Simulation summary

## TaC in Fm-3m, Re migration by the interstitial mechanism
RPBE on r2SCAN geometries results
remark: not checked against measurements
migration barrier (in all three dimensions): 1.00 eV
solution energy at the highest saddle (against bulk Re): 11.23 eV

## Nb4N3 in I4/mmm, Cd migration by the interstitial mechanism
optB86b-vdW on r2SCAN geometries results
remark: not checked against measurements
migration barrier (within the (001) plane): 3.20 eV
upper bound on the migration barrier (in all three dimensions): 4.17 eV
solution energy at the highest saddle (against bulk Cd): 9.90 eV

## diffusion of the pair of substitutional Al and a vacancy on Si sites in bulk C11b WSi2
DFT-PBEsol results
remark: not checked against measurements
migration barrier: 0.67 eV

## nickel disilicide in Fm3̄m, No. 225, Inᵢ migration
DFT-r2SCAN results
remark: not checked against measurements
migration barrier (in all three dimensions): 2.29 eV
solution energy at the highest saddle (against bulk In): 7.62 eV

## OsAl in Pm3̄m, No. 221, Ti diffusion by exchange with a vacancy, starting from Ti_Os + V_Os, lowest-energy pair with Ti moved to the Al site
PBEsol on r2SCAN geometries results
remark: not checked against measurements; an upper bound; activation energies built on it missed their lab check
migration barrier (in all three dimensions): 3.32 eV
top of the highest hop in which the guest moves (above the lowest guest-vacancy pair): 1.81 eV

## diffusion of the pair of substitutional Si and a vacancy on Ta sites in bulk WC-type TaN
DFT-r2SCAN results
remark: not checked against measurements; not relaxed in its magnetic state
migration barrier: 3.78 eV

## tungsten monocarbide in P6̄m2, No. 187, Osᵢ migration
RPBE on r2SCAN geometries results
remark: not checked against measurements
migration barrier (within the (001) plane): 0.81 eV
upper bound on the migration barrier (in all three dimensions): 3.61 eV
solution energy at the highest saddle (against bulk Os): 12.38 eV

## niobium(III) nitride in P6̄m2, No. 187, Sb diffusion by exchange with a vacancy, substitutional on the Nb site, paired with V_Nb
PBEsol on r2SCAN geometries results
remark: not checked against measurements; activation energies built on it missed their lab check
migration barrier (within the (001) plane): 3.05 eV
upper bound on the migration barrier (in all three dimensions): 3.47 eV
top of the highest hop in which the guest moves (above the lowest guest-vacancy pair): 1.53 eV